DFT results

Mg2GeSiN4 (Pmn21, No. 31) by HSE06 → computed Eg 3.97 eV
Zr4Re2N (Fd-3m) by r²SCAN → computed Eg 0.00 eV